{"formula": "bare Mo(110)", "case": "Cl atom (bonded to 3 Mo of the surface) of the adsorbed product of the step MoOCl4 → MoOCl3* + Cl*, coverage 0.89 per nm²", "xc": "RPBE ΔSCF on r²SCAN+rVV10 geometries", "remark": "its lab check passed, but had no case like this; the product may have lower forms", "Cl 2p3/2 binding energy (referenced to the Fermi level, calibrated to one measured line) [eV]": 199.41}
{"formula": "Hf₀.₅Zr₀.₅O₂ + 12.5 at.% La + 12.5 at.% Nb (cation basis), orthorhombic Pbca, antipolar", "case": "zero stress, one Hf₁₂Zr₁₂La₄Nb₄O₆₄ special quasirandom structure (SQS)", "xc": "HSE06 on r²SCAN+rVV10 geometries", "remark": "not checked against measurements", "energy above the polar orthorhombic phase (Pca2_1) [meV per formula unit]": 5.6}
{"formula": "pre-reactive complex for gas-phase ligand exchange between WOF₄ and Al(CH₃)₃ to form WO(CH₃)F₃ and Al(CH₃)₂F", "case": "singlet state", "xc": "ωB97X-D3(BJ)", "r_W–F (bond cleaved in the reaction) [Å]": 1.84, "Mayer bond order (MBO) of the W–F bond cleaved during the reaction": 1.06, "r_Al–C (bond cleaved in the reaction) [Å]": 1.97, "Mayer bond order (MBO) of the Al–C bond cleaved during the reaction": 1.03, "r_W–C (bond formed during the reaction) [Å]": 3.77, "W-C Mayer bond order (bond formed by the reaction)": 0.04}
{"formula": "reaction Al(CH3)3* → Al(CH3)2* + CH3* on Al/Ni-terminated NiAl(110) precovered with 1.8 (Cp) per nm²", "case": "surface cell area 1.64 nm²", "xc": "optB88-vdW//rev-vdW-DF2", "remark": "the same calculation in rev-vdW-DF2 missed its lab check on clean surfaces' barriers", "barrier height from the adsorbed reactant to the transition state [eV]": 0.47, "Ea,app (from the gas-phase reactant) [eV]": -0.66}
{"formula": "Si at an Ta site in a-Ta₅₀Si₂₀N₃₀", "case": "mean of the per-site values", "xc": "RPBE on r²SCAN geometries", "remark": "not checked against measurements; a learned potential made the glass; some hops end in hardly any well; sites were chosen for an easy hop of the host's atom", "barrier to jump into a neighbouring Ta vacancy [eV]": 0.62}
{"formula": "cod/Ru(0001)", "case": "1.59 nm² cell, cod: 1,5-cyclooctadiene", "xc": "rev-vdW-DF2", "remark": "lies above a mixture of thinner and denser layers in rev-vdW-DF2", "WF at 2.5 per nm² [eV]": 3.34, "average net Bader charge on each adsorbate at 2.5 nm^-2 [e]": -0.48}
{"formula": "the aqueous oxidation of the Ge-Ge bond of Ge(GeH3)2F-GeH3 (a cluster model of germanium) by H2O2", "case": "3 further explicit waters, etchant at 1 mol/L, multistep oxidation", "xc": "r²SCAN-D4/SMD//B3LYP-D4", "remark": "this method missed its lab check", "G(reactant complex) − G(separated reactants) at 25 °C [kJ mol⁻¹]": 24.7, "Gibbs free energy change for forming the intermediate adduct from the separated reactants at 25 °C [kJ mol⁻¹]": 60.6, "Gibbs free energy of TS2 (Ge–O bond formation, Ge–Ge and O–O bond cleavage) relative to the separated reactants at 25 °C [kJ mol⁻¹]": 88.5, "relative free energy of the product complex (PC) at 25 °C, with the sum of the isolated reactants set to zero [kJ mol⁻¹]": -343.2}
{"formula": "diamond cubic elemental silicon", "case": "B–vacancy pair, charge 0, Cs symmetry, local vibrational mode: the highest of 2", "xc": "PBEsol at r²SCAN's lattice", "harmonic vibrational frequency (64-site supercell, single k-point) [1/cm]": 689}